Q: What does HSEsol give for the (100) surface of Pt7SnSb2 [I4/mmm] (7.9 Å thick layer)?
A: The density of electronic states g(E) within roughly 0.2 eV on either side of the Fermi level is 0.332 states/eV per atom.

Q: What does r²SCAN+rVV10 give for the (100) surface of ZrCoGe [Pnma] (13.0 Å thick layer)?
A: The density of electronic states g(E) within roughly 0.2 eV on either side of the Fermi level is 0.676 states/eV per atom.

Task: estimate the DFT-r2SCAN result for SrIrNiZn [R3m].
Answer: density of electronic states g(E) within roughly 0.2 eV on either side of the Fermi level 0.507 states/eV per atom and mean Fermi speed 4.136 10⁵ m/s

Q: What does DFT-PBEsol give for the (0001) surface of AmCl3 [P63/m] (6.2 Å film) (remark: doubtful)?
A: The density of electronic states g(E) within roughly 0.2 eV on either side of the Fermi level is 2.168 states/eV per atom and the spin polarization around the Fermi energy is 100 %.

Q: What does DFT (LDA) give for the (100) surface of Y2Cu2O5 [C2/m] (11.5 Å thick layer)?
A: The density of electronic states g(E) within roughly 0.2 eV on either side of the Fermi level is 0.306 states/eV per atom.

Q: What does DFT-HSE06 give for the (010) surface of Ru2Co3Ni2 [Cm] (8.9 Å film)?
A: The density of electronic states g(E) within roughly 0.2 eV on either side of the Fermi level is 0.278 states/eV per atom, the spin polarization around the Fermi energy is -21.94 % and the largest local spin magnetic moment μ_spin is 2.274 μ_B.

Task: estimate the rVV10 result for a two-dimensional crystal of HfTi2Te6 [P-31m] (2-layer-thick film).
Answer: density of electronic states g(E) within roughly 0.2 eV on either side of the Fermi level 0.480 states/eV per atom

Task: estimate the DFT (LDA) result for the (11-20) surface of CoAg2Cu3 [P-3m1] (8.0 Å thick layer).
Answer: density of electronic states g(E) within roughly 0.2 eV on either side of the Fermi level 1.053 states/eV per atom and largest local spin magnetic moment μ_spin 0.000 μ_B

Q: What does AM05 give for the (11-20) surface of Sr2NiCuP2 [P-6m2] (7.9 Å thick layer)?
A: The density of electronic states g(E) within roughly 0.2 eV on either side of the Fermi level is 0.621 states/eV per atom.

Task: estimate the N12 result for the (101) surface of Ca5Zn4Ga [P4/mmm] (10.6 Å thick layer).
Answer: density of electronic states g(E) within roughly 0.2 eV on either side of the Fermi level 0.611 states/eV per atom

Task: estimate the r²SCAN+SOC result for the (100) surface of TiW2 [I4/mmm] (11.0 Å film).
Answer: density of electronic states g(E) within roughly 0.2 eV on either side of the Fermi level 0.950 states/eV per atom

Q: What does DFT-PBEsol give for the (110) surface of Hf5Se4 [I4/m] (14.6 Å film)?
A: The density of electronic states g(E) within roughly 0.2 eV on either side of the Fermi level is 0.500 states/eV per atom.

Task: estimate the r²SCAN+SOC result for the (101) surface of ScZr4Cu [P4/mmm] (12.3 Å thick layer).
Answer: density of electronic states g(E) within roughly 0.2 eV on either side of the Fermi level 1.135 states/eV per atom

Task: estimate the optB88-vdW result for TiTa6Nb2 [P-3m1].
Answer: density of electronic states g(E) within roughly 0.2 eV on either side of the Fermi level 1.413 states/eV per atom

Task: estimate the DFT-r2SCAN result for the (001) surface of NbNiAs [Pnma] (14.4 Å thick layer).
Answer: density of electronic states g(E) within roughly 0.2 eV on either side of the Fermi level 0.508 states/eV per atom

Q: What does DFT-PBEsol give for the (11-20) surface of VPd2Au [R3m] (6.9 Å film)?
A: The density of electronic states g(E) within roughly 0.2 eV on either side of the Fermi level is 0.904 states/eV per atom.